Calculations on SrZn2N2 (P-3m1) with DFT (r2SCAN) yield a C11 of 225 GPa, a C12 of 55.8 GPa, a C13 of 75.2 GPa, a C33 of 238 GPa, a C44 of 86.1 GPa and a C14 of -6.8 GPa.
With DFT (r2SCAN), we obtain for intermetallic BaLa3Ag4 (P4/mmm, no. 123) a C11 of 71.1 GPa, a C12 of 30.2 GPa, a C13 of 35.2 GPa, a C33 of 70.5 GPa, a C44 of 17.6 GPa and a C66 of 12.9 GPa.